Calculated properties

| Crystal | Case | Theory | Remark | Result |
|---|---|---|---|---|
| the gas-phase dissociation SiMe(NH2)2 → SiMe(NH2) + NH2 | - | B2GP-PLYP-D3(BJ)//ωB97X-D3(BJ) | not checked against measurements | BDE at 0 K 2.82 eV |
| I in place of one Ti atom 3.8 Å below the Si/Ti-terminated Ti5Si3(0001) surface | - | r²SCAN+rVV10 on rescaled rev-vdW-DF2 geometries | the same calculation in rev-vdW-DF2 missed its lab check on pure metals; the slab may have a lower magnetic state | substitution energy ΔE$_{sub}$ (I source: HI gas minus 0.5 H$_{2}$, Ti sink: solid Ti) 5.96 eV |
| low-density amorphous InGaZnO$_{4}$ (5.24 g/cm³) | O atom (bonded to 1 In, 1 Ga and 1 Zn; 3.23 Å from the defect) at interstitial H (charge -1; as a hydroxyl; nearest metals Zn at 2.5 Å, In at 2.7 Å, In at 2.9 Å, Zn at 3.0 Å and In at 3.4 Å) | r2SCAN | such values missed their lab check; a learned potential made the glass; the structure isn't a minimum in HSE06; it may ionize in a larger cell; metals trap two of the electrons, and in HSE06 such forms are almost never as stable as charge +1 | ¹⁷O quadrupolar coupling constant C_Q -2.32 MHz; η (EFG) 0.63 |
| the second transition state in the aqueous cleavage of the Si-O bond of Si(OH)3-OSiH3 (a cluster model of SiO2) by H3PO4 with H3O⁺ | 3 further explicit waters, etchant at 1 mol/L, its parts already together, associative path; at this point: H transfer | B3LYP-D4/C-PCM | - | r(Si–O_leaving) 1.799 angstrom; absolute value of the imaginary frequency 452 cm⁻¹ |
| adsorbed aluminum cluster of 5 atoms on clean monoclinic HfO$_{2}$($\bar{1}$11) | unreacted with the surface | PBEsol | the same calculation in r2SCAN+rVV10 missed its lab check; the flat form isn't level | energy of the heaped or upright form less the flat-lying form -0.47 eV |
| aqueous complex formation ([Ni(H$_{2}$O)$_{6}$]^2+ + C$_{3}$H$_{5}$O$_{3}$^- = [Ni(C$_{3}$H$_{5}$O$_{3}$)(H$_{2}$O)$_{4}$]^+ + 2 H$_{2}$O) | ligand, in any protonation state: L-lactate | LC-ωPBE-D3(BJ)/SMD//B3LYP-D4 with no outer waters | the same calculation in ωB97M-V/SMD missed its lab check; the method's mean absolute error on like measurements is 8.8 log units | log10 of the complex formation constant at 25 °C 8.0 |
| 1-dimethylamino-2-propanol adsorbed on α-cristobalite SiO2(101) with 4.9 single silanols per nm² | molecularly adsorbed at 0.61 per nm² | ωB97M-V//r²SCAN+rVV10 | the same calculation in r2SCAN+rVV10 missed its lab check | ΔE$_{ads}$ (negative means binding) -1.16 eV |
| the aqueous equilibrium [Ru(NH2OH)2(H2O)4]³⁺ + NH2OH ⇌ [Ru(NH2OH)3(H2O)3]³⁺ + H2O | ligand, in any protonation state: hydroxylamine | ωB97M-V/SMD//B3LYP-D4 with no outer waters | this method missed its lab check; the method's mean absolute error on like measurements is 8.1 log units | log10 of the complex formation constant at 25 °C 7.6; ΔG° of reaction at 25 °C -43.3 kJ/mol |